PBE+D3(BJ) run on PtSTe in P3m1, #156, P_S defect, 1-in-9 replacement finished: density of states within about 0.4 eV of the Fermi energy = 0.264 states/eV per atom
DFT (PBEsol) run on Ag2Cu3Se4 in P-43m, neutral Cu-on-Ag antisite (site 2 of 2), 36-atom cell finished: density of states within about 0.4 eV of the Fermi energy = 0.636 states/eV per atom
DFT (r2SCAN) run on Hf2SSe2Te in P3m1, As substituting for Te, 1 in 4 (remark: doubtful: the average over energy may be far from the value at the Fermi level itself, and can even change the other way) finished: density of states within about 0.4 eV of the Fermi energy = 0.130 states/eV per atom
DFT (r2SCAN) run on Hf2ZrTaSi8 in C222, #21 finished: density of states within about 0.4 eV of the Fermi energy = 0.231 states/eV per atom
DFT (PBEsol) run on Mg2Cd3In3 in P1 finished: density of states within about 0.4 eV of the Fermi energy = 0.369 states/eV per atom
DFT (r2SCAN) run on ThFe4Al8 in C2/m, neutral Al vacancy (10-fold site), 26-atom cell finished: density of states within about 0.4 eV of the Fermi energy = 0.530 states/eV per atom, spin polarization near the Fermi level = -37.35 %, net spin magnetisation per cell = 15.72 Bohr magnetons, largest atomic spin magnetic moment = 2.361 Bohr magnetons
DFT (PBEsol) run on HfTiGe2 in Pmma, #51 finished: density of states within about 0.4 eV of the Fermi energy = 0.540 states/eV per atom
PW91 run on NbSiC2 in P6_3mc, #186, Ta_Nb defect, 1-in-8 replacement finished: density of states within about 0.4 eV of the Fermi energy = 0.392 states/eV per atom
RPBE run on Si2CGe in P3m1, #156, P_C defect, 1-in-9 replacement finished: density of states within about 0.4 eV of the Fermi energy = 0.226 states/eV per atom
PBEsol+U run on ThFe3 in R-3m, #166 finished: density of states within about 0.4 eV of the Fermi energy = 1.230 states/eV per atom, spin polarization near the Fermi level = -40.31 %, largest atomic spin magnetic moment = 2.192 Bohr magnetons
DFT (PBE) run on SnSi3CGe3 in P3m1, neutral Ge-on-Sn antisite, 32-atom cell finished: density of states within about 0.4 eV of the Fermi energy = 0.076 states/eV per atom
DFT (LDA) run on Ti5CN4 in C2/m, #12, C_N^0 defect (site 2 of 2), supercell size: 30 atoms finished: density of states within about 0.4 eV of the Fermi energy = 0.351 states/eV per atom